Calculated properties

| crystal | system | method | remark | result |
|---|---|---|---|---|
| low-cristobalite SiO$_2$(101) carrying 4.9 surface-bound NH$_2$ species per nm² | reaction N-H* + HfCp(NMe2)3 → N-Hf(C5H5)(NMe2)2* + HNMe2 (HfCp(NMe2)3 = (cyclopentadienyl)tris(dimethylamido)hafnium), 10 Pa gas pressure, 1.63 nm² cell | transition-state theory on HSE06-D3(BJ)//r2SCAN+rVV10 | r2SCAN+rVV10 missed its lab check on sticking probabilities; the slab has a lower form; the surface is metastable, as it has a lower form | log10 of the site-normalised net rate (s⁻¹) at 150 °C, parallel reactions not considered 0.3; log10 of the site-normalised net rate (s⁻¹) at 250 °C, parallel reactions not considered -0.6; log10 of the site-normalised net rate (s⁻¹) at 350 °C, parallel reactions not considered -1.1; log10 of the site-normalised net rate (s⁻¹) at 450 °C, parallel reactions not considered -1.5 |
| Ru (0001), bare | Co(CO)3(NO) adsorbed, slab cell with a surface area of 1.01 nm² | r2SCAN+rVV10 | - | change in the surface-normal dipole moment per cell on adsorption, positive if its positive end is on the vacuum side -0.22 e Å; work-function shift on adsorption 0.36 eV; vibrational zero-point term in the adsorption energy -0.06 eV; harmonic-limit adsorption entropy at 250 °C, 1 bar -230 J/(mol K) |
| Cu (111), bare | reaction [C6H6N]* + Si(NCO)4 → NCO* + [C6H6N]Si(NCO)3 at a full inhibitor layer of aniline (bound by aniline → C6H6N* + ½ H2; 5.4 per nm²), 10 Pa gas pressure, 1.48 nm² cell | transition-state theory on optB88-vdW//r2SCAN+rVV10 | not checked against measurements; a higher saddle may lie on the way; a surface atom is drawn up, over an unknown barrier; an unconfirmed saddle; the separated products may be too high; with estimated vibrations | log10 of the site-normalised net rate (s⁻¹) at 150 °C, parallel reactions not considered -17.4; log10 of the site-normalised net rate (s⁻¹) at 250 °C, parallel reactions not considered -14.5; log10 of the site-normalised net rate (s⁻¹) at 350 °C, parallel reactions not considered -12.5 |
| clean TiN(100) | reaction C4H7O2* → C4H7O* + O* at a full inhibitor layer of butanoic acid (bound by nPrCOOH → C4H7O2* + ½ H2; 5.6 per nm²), slab cell with a surface area of 1.78 nm² | r2SCAN+rVV10 | - | transition-state Bader charge of the reacting Ti atom 1.93 e; transition-state Bader charge of the reacting C atom 0.67 e; transition-state Bader charge of the reacting O atom -0.93 e |